Simulation summary

According to PBE0-D3(BJ), the gas-phase reaction Ir(Me-amd)(cod) + NH3 → Ir(NH2)(cod) + HMe-amd (Me-amd: N,N'-dimethylacetamidinato, cod: 1,5-cyclooctadiene) (remark: not checked against measurements; a species has a lower, rearranged form) has a molar enthalpy of reaction, Δ_rH_m, at 298 K of 150.6 kJ mol⁻¹ and a ΔS_rxn at 298 K and 1 bar of 42 J/(mol K).
At the PBE0-D3(BJ) level, the gas-phase reaction Ti(OiPr)4 + H2 → TiH(OiPr)3 + iPrOH (remark: not checked against measurements) shows a molar enthalpy of reaction, Δ_rH_m, at 298 K of 138.9 kJ mol⁻¹ and a ΔS_rxn at 298 K and 1 bar of 82 J/(mol K).
At the optB88-vdW//PBE0-D3(BJ) level, the gas-phase reaction NbF4 → NbF3 + F (remark: not checked against measurements; a ground state's spin is unsure) shows a 298 K enthalpy of reaction of 586.9 kJ mol⁻¹.
At the rev-vdW-DF2//PBE0-D3(BJ) level, the gas-phase reaction Al(N(CH3)2)3 → Al(N(CH3)2)2 + N(CH3)2 (remark: not checked against measurements) shows a 298 K enthalpy of reaction of 358.6 kJ mol⁻¹.